Computed values

When an interstitial H atom in HfZr$_{5}$C$_{4}$ (C2/m, #12) is calculated with DFT (r2SCAN), the E$_{bind}$ (single H interstitial) is 0.85 eV, the ΔV$_{rel}$(H_i) is -0.6 Å^3 and the net spin moment change of the simulation cell after inserting one hydrogen atom is 0.00 μB.
When Zn$_{5}$TeS$_{4}$(11-23) surface (R3m, #160) is calculated with r2SCAN+rVV10, the surface energy γ is 0.6 J/m².
When MnAlCl$_{6}$(33-1) surface (C2, #5) is calculated with r2SCAN+rVV10, the surface energy γ is 0.3 J/m².
We ran DFT (r2SCAN) on Pb$_{2}$SiO$_{6}$ (Ibam, #72) and found that its net magnetic moment μ is 0.0 Bohr magnetons per atom.
When Hf$_{3}$Ge(310) surface (P4$_{2}$/n, #86) is calculated with r2SCAN+rVV10, the surface energy γ is 2.3 J/m².
We ran r2SCAN+rVV10 on Na$_{5}$TlF$_{8}$(001) surface (Immm, #71) and found that its depth of the valence band maximum below the vacuum level in semilocal DFT is 7.63 eV and its EA (semi-local DFT) is 3.56 eV.
We ran DFT (r2SCAN) on Ba$_{3}$CoO$_{5}$ (Pnma, #62) and found that its net magnetic moment μ is 0.0 Bohr magnetons per atom.
We ran hybrid DFT (HSE06) on Sc$_{2}$MoO$_{6}$ (P4$_{2}$/mnm, #136) and found that its calculated minimum direct energy gap is 3.08 eV and its calculated fundamental gap including spin–orbit effects is 3.06 eV.
When ZnGeN2 (Pna21) is measured, the band gap is 3.4 eV (direct). We ran r2SCAN+rVV10 on orthorhombic ZnGeN$_{2}$ (Pna2$_{1}$, #33) and found that its calculated electronic band gap is 2.2 eV.
We ran DFT (r2SCAN) on La5Ga2Sb2 (Cmce) and found that its mean E$_{vac}$ for a set of vacancies is 1.18 eV.
When Ta$_{4}$NiAl(102) surface (P4/nbm, #125) (nonmagnetic calculation) is calculated with DFT (r2SCAN), the surface energy γ is 2.9 J/m².
When SnSb$_{2}$O$_{6}$ (Pnma, #62) (nonmagnetic calculation) is calculated with DFT (r2SCAN), the formation energy from the elements is -1.4 eV/atom.
When YMg2Pt (Cmcm) is calculated with DFT (r2SCAN), the density ρ is 6.34 g/cm^3, the energy relative to competing phases is 9 meV atom⁻¹, the atomization energy per atom is 4.06 eV/atom and the N(E$_{F}$) is 0.52 per eV per atom.
When the AuCa₃N(1 1 0) surface (Pm3̄m) is calculated with r2SCAN+rVV10, the surface energy γ is 0.9 J/m².
When CsMo$_{3}$S$_{3}$(31-40) surface (P6$_{3}$/m, #176) is calculated with DFT (r2SCAN), the vacuum work function is 3.1 eV.
We ran r2SCAN+rVV10 on ScTaC2 (R-3m) and found that its formation energy from the elements is -0.9 eV/atom.